Computed values

monoclinic Ta2NbMo2S10 [Cm], two-dimensional (2D) nanosheet, 1 layer thick by BEEF-vdW → theoretical bandgap energy 0.00 eV
orthorhombic NbCu2 [Immm] by BEEF-vdW → theoretical bandgap energy 0.00 eV
zinc blende BP [F-43m] by GW (G0W0 from PBE) → theoretical bandgap energy 1.94 eV; vs experiment: band gap = 2.0 eV (adamantine, 300 K)
monoclinic La2PdNiCu (1 1 0) surface [P2_1/m], t_film = 14.1 Å by GGA-PBEsol → theoretical bandgap energy 0.00 eV
trigonal InGa4AlAs6 [P3] by r2SCANh → theoretical bandgap energy 1.26 eV
Au4InGa2, (10-11) film, about 11 Å thick (on the ordered crystal's own axes), with Al for the outermost Ga by HSE → theoretical bandgap energy 0.00 eV
monoclinic CaTi2WO8 [C2/m] by HSE → theoretical bandgap energy 3.54 eV
rhombohedral PdNiCu2 (11-20) surface [R-3m], t_film = 7.8 Å by HSE → theoretical bandgap energy 0.00 eV
Pt3Sb2 [Ibam], (110) surface, 16.7 Å film by HSE → theoretical bandgap energy 0.00 eV
orthorhombic Sc4HfN5 [Immm] by r2SCAN+SOC → theoretical bandgap energy 0.00 eV
cubic Ti2NbIn [Fm-3m] by HSE → theoretical bandgap energy 0.00 eV
tetragonal Ti2Pt (1 0 0) surface [I4/mmm], t_film = 9.4 Å by MS-PBEl → theoretical bandgap energy 0.00 eV